- MgMnN2 [R-3m]: r2SCAN meta-GGA shear modulus 173 GPa, Young's modulus (Y) 411 GPa, negative ratio of transverse to axial strain 0.19, crystallographic density Dx 4.92 g cm⁻³, bulk modulus 218 GPa, A^U 0.03
- Y3Mg9Ag2 [Immm]: r2SCAN meta-GGA shear modulus 16.5 GPa, Young's modulus (Y) 44.4 GPa, negative ratio of transverse to axial strain 0.35, crystallographic density Dx 3.49 g cm⁻³, bulk modulus 47.8 GPa, A^U 2.8
- NiSO4 [Pmn21, No. 31]: r2SCAN+U shear modulus 55.3 GPa, Young's modulus (Y) 139 GPa, negative ratio of transverse to axial strain 0.26, crystallographic density Dx 4.09 g cm⁻³, bulk modulus 94.7 GPa, A^U 0.03; vs measured: NiSO4 (orthorhombic (I), Cmcm): density 4.01 g/cm³ (X-ray density, X-ray diffraction)
- MnNiRh2 [P4/mmm]: r2SCAN meta-GGA shear modulus 98.4 GPa, Young's modulus (Y) 255 GPa, negative ratio of transverse to axial strain 0.30, crystallographic density Dx 10.3 g cm⁻³, bulk modulus 209 GPa, A^U 1.1
- MnPd6Al [P4/mmm, No. 123]: r2SCAN meta-GGA shear modulus 51.1 GPa, Young's modulus (Y) 139 GPa, negative ratio of transverse to axial strain 0.36, crystallographic density Dx 10.2 g cm⁻³, bulk modulus 171 GPa, A^U 2.0
- Ba2Pd6BSb [R-3m, No. 166]: r2SCAN meta-GGA shear modulus 28.3 GPa, Young's modulus (Y) 76.6 GPa, negative ratio of transverse to axial strain 0.36, crystallographic density Dx 8.42 g cm⁻³, bulk modulus 88.4 GPa, A^U 0.34
- SrAlGe [P63/mmc, No. 194]: r2SCAN meta-GGA shear modulus 38.2 GPa, Young's modulus (Y) 91.3 GPa, negative ratio of transverse to axial strain 0.19, crystallographic density Dx 4.07 g cm⁻³, bulk modulus 45.9 GPa, A^U 0.46
- CuMnGaS3 [Cm, No. 8]: r2SCAN meta-GGA shear modulus 28.0 GPa, Young's modulus (Y) 74.7 GPa, negative ratio of transverse to axial strain 0.33, crystallographic density Dx 4.03 g cm⁻³, bulk modulus 75.1 GPa, A^U 0.89
- ScGa7 [Fm-3m, No. 225]: r2SCAN meta-GGA shear modulus 12.3 GPa, Young's modulus (Y) 34.9 GPa, negative ratio of transverse to axial strain 0.42, crystallographic density Dx 6.30 g cm⁻³, bulk modulus 69.4 GPa, A^U 1.4
- TaV6W5 [Immm, No. 71]: r2SCAN meta-GGA shear modulus 51.4 GPa, Young's modulus (Y) 144 GPa, negative ratio of transverse to axial strain 0.40, crystallographic density Dx 13.3 g cm⁻³, bulk modulus 247 GPa, A^U 0.94
- CaCoP2O7 [P-1, No. 2]: r2SCAN+U shear modulus 41.6 GPa, Young's modulus (Y) 106 GPa, negative ratio of transverse to axial strain 0.27, crystallographic density Dx 3.60 g cm⁻³, bulk modulus 70.3 GPa, A^U 1.9
- Cr(N2H5)2(SO4)2 [P-1, No. 2]: r2SCAN+rVV10 shear modulus 19.3 GPa, Young's modulus (Y) 50.8 GPa, negative ratio of transverse to axial strain 0.31, crystallographic density Dx 2.42 g cm⁻³, bulk modulus 43.8 GPa, A^U 1.8
- Zr5CuBi3 [P63/mcm]: r2SCAN meta-GGA shear modulus 62.6 GPa, Young's modulus (Y) 158 GPa, negative ratio of transverse to axial strain 0.26, crystallographic density Dx 9.66 g cm⁻³, bulk modulus 111 GPa, A^U 0.14
- Ba3V2Se3S4 [P63]: r2SCAN+rVV10 shear modulus 16.0 GPa, Young's modulus (Y) 41.8 GPa, negative ratio of transverse to axial strain 0.31, crystallographic density Dx 4.48 g cm⁻³, bulk modulus 35.9 GPa, A^U 0.24
- CsAuO [I4/mmm, No. 139]: r2SCAN+rVV10 shear modulus 11.3 GPa, Young's modulus (Y) 30.0 GPa, negative ratio of transverse to axial strain 0.33, crystallographic density Dx 7.35 g cm⁻³, bulk modulus 29.7 GPa, A^U 1.6; vs measured: CsAuO (tetragonal, KAgO type, I-4): density 7.26 g/cm³ (directly measured density)
- Nb2MoRh [P4/mmm]: r2SCAN meta-GGA shear modulus 74.2 GPa, Young's modulus (Y) 201 GPa, negative ratio of transverse to axial strain 0.35, crystallographic density Dx 9.78 g cm⁻³, bulk modulus 227 GPa, A^U 0.13
- Sr2Mn2O5 [Pbam, No. 55]: r2SCAN+U shear modulus 81.1 GPa, Young's modulus (Y) 199 GPa, negative ratio of transverse to axial strain 0.23, crystallographic density Dx 5.35 g cm⁻³, bulk modulus 119 GPa, A^U 0.18
- Bi2NiSnO6 [P21/c, No. 14]: r2SCAN+U shear modulus 64.1 GPa, Young's modulus (Y) 170 GPa, negative ratio of transverse to axial strain 0.32, crystallographic density Dx 9.05 g cm⁻³, bulk modulus 159 GPa, A^U 0.18
- Cu2(OH)3Cl [P21/m, No. 11]: r2SCAN+rVV10 shear modulus 24.6 GPa, Young's modulus (Y) 63.2 GPa, negative ratio of transverse to axial strain 0.29, crystallographic density Dx 3.69 g cm⁻³, bulk modulus 47.2 GPa, A^U 0.69; vs measured: density 3.598 g/cm³ (botallackite, from X-ray cell)
- VW2MoCr [P21/m, No. 11]: r2SCAN meta-GGA shear modulus 119 GPa, Young's modulus (Y) 306 GPa, negative ratio of transverse to axial strain 0.29, crystallographic density Dx 13 g cm⁻³, bulk modulus 242 GPa, A^U 0.23
- In4Sb3As [P-43m, No. 215]: r2SCAN+rVV10 shear modulus 23.4 GPa, Young's modulus (Y) 60.4 GPa, negative ratio of transverse to axial strain 0.29, crystallographic density Dx 5.66 g cm⁻³, bulk modulus 48.7 GPa, A^U 0.58
- Sr2SiS8O28 [P21/c, No. 14]: r2SCAN meta-GGA shear modulus 14.9 GPa, Young's modulus (Y) 36.9 GPa, negative ratio of transverse to axial strain 0.24, crystallographic density Dx 2.71 g cm⁻³, bulk modulus 23.3 GPa, A^U 0.17
- MgBeSe2 [Cm, No. 8]: r2SCAN meta-GGA shear modulus 29.3 GPa, Young's modulus (Y) 75.9 GPa, negative ratio of transverse to axial strain 0.30, crystallographic density Dx 3.71 g cm⁻³, bulk modulus 61.7 GPa, A^U 0.68
- Y3Pt4Ge4 [Immm, No. 71]: r2SCAN meta-GGA shear modulus 73.1 GPa, Young's modulus (Y) 187 GPa, negative ratio of transverse to axial strain 0.28, crystallographic density Dx 10.9 g cm⁻³, bulk modulus 142 GPa, A^U 0.07